First-principles data

## Ti2CdZnMg2O8 (space group Imm2)
DFT-HSE06 results
calculated Eg: 4.0 eV

## Li3Sb (space group Fm-3m)
GW (G0W0 from PBEsol) results
calculated Eg: 1.3 eV
expt.: band gap = 1.25 eV (β)

## AlZrTa intermetallic (space group Cmme)
DFT-PBEsol results
calculated Eg: 0.0 eV

## sodium fluoride (NaF) (space group I4/mmm)
DFT-HSE06 results
calculated Eg: 7.4 eV
expt.: NaF (NaCl structure, Fm-3m): band gap = 11.6 eV

## CaAg2In intermetallic (space group Fm-3m), on the lattice of YAg2In
DFT-r2SCAN results
calculated Eg: 0.0 eV

## ordered Zr0.5Ti0.5Te2 (space group P2/m), +5.4% shear strain between [010] and [100]
PBEsol+DMFT results
calculated Eg: 0.0 eV

## sodium zirconium oxide (Na2ZrO3) (space group C2/c)
DFT-r2SCAN results
calculated Eg: 4.4 eV

## ScTiPt2 intermetallic (space group P4/mmm)
DFT-PBEsol results
calculated Eg: 0.0 eV

## barium yttrium gold telluride (BaYAuTe3) (space group P2_1/m), on the lattice of BaScAuTe3
DFT (LDA) results
calculated Eg: 0.0 eV

## yttrium tantalum vanadium oxide (Y2TaVO8) (space group I-4m2)
DFT-HSE06 results
calculated Eg: 5.0 eV

## Ba2Zn2AsSbF2 (space group P4mm)
r2SCANh results
calculated Eg: 0.6 eV

## MoPt intermetallic (space group Pmma), +1% uniaxial strain along [001]
DFT-PBEsol results
calculated Eg: 0.0 eV

## Mg5Y (space group Cmmm)
HSE12s results
calculated Eg: 0.0 eV

## 1T-NbSe2, -0.75% uniaxial strain along [1-100]
HSE06+D3(BJ) results
calculated Eg: 0.0 eV
expt.: unstrained NbSe2 (trigonal prismatic polymorph): band gap = 0 eV (a metal, no gap)

## Zn4MgSe2Te3 (space group R3m)
rev-vdW-DF2 results
remark: doubtful: the result may owe much to the strain of another method's geometry
calculated Eg: 0.6 eV

## HfZrMoCu intermetallic (space group F-43m), on the lattice of HfZrMoIr
DFT-PBEsol results
calculated Eg: 0.0 eV

## CdHgS2 (space group I-42d), +1.5% biaxial strain in the (100) plane
DFT-HSE06 results
calculated Eg: 1.1 eV

## A15 SnTa3, -1.2% biaxial strain in the (001) plane
DFT-HSE06 results
calculated Eg: 0.0 eV
expt.: unstrained SnTa3 (A15, Pm-3n): band gap = 0 eV (a metal, no gap)

## NaAgAl2S4 (space group I-4), +1% biaxial strain in the (001) plane
DFT-r2SCAN results
calculated Eg: 2.9 eV

## Cd2STe (space group P-4m2), +3.6% uniaxial strain along [100]
DFT-HSE06 results
calculated Eg: 1.3 eV

## Al5P2As2Sb (space group Imm2)
M06-2X results
calculated Eg: 3.7 eV

## Sc2O2Te (space group P-3m1)
r2SCAN+rVV10 results
calculated Eg: 0.0 eV

## calcium iridium ruthenium germanide (CaIrRuGe2) (space group I-4m2)
DFT-r2SCAN results
calculated Eg: 0.0 eV

## sodium potassium sulfide (NaKS) (space group F-43m)
DFT-r2SCAN results
calculated Eg: 2.9 eV